formula	symmetry	functional	remark	result	expt.
Sc4O5S	P-3m1	HSE06	-	calculated Eg 3.20 eV	-
Ba2Pt(021) surface	Cmcm	PBE	perhaps lowered by a distortion	specific surface energy 0.35 J m-2	-
MgCoNiSi2	P4/nmm	PBEsol	-	volume 13.6 Å^3/atom	-
BaH4O4Pb	P2	r2SCAN+rVV10	-	E_form -1.51 eV/atom	-
rocksalt LaTe	-	r2SCAN+rVV10	-	crystallographic density Dx 6.56 g/cc; formation energy with respect to competing phases -180 meV atom⁻¹; atomization energy per atom 5.21 eV/atom; DOS(EF) 0.69 per eV per atom	density 6.68 g/cm³ (cubic, theoretical density)
VPt	P4/mmm	r2SCAN+rVV10	-	total magnetic moment per atom 0.00 μB per atom	-
PPtSr(110) surface	P21/c	r²SCAN	-	specific surface energy 0.79 J m-2	-
CsCu3S2	P-3m1	r2SCAN+rVV10	-	crystallographic density Dx 4.09 g/cc; formation energy with respect to competing phases 15 meV atom⁻¹; atomization energy per atom 3.81 eV/atom	-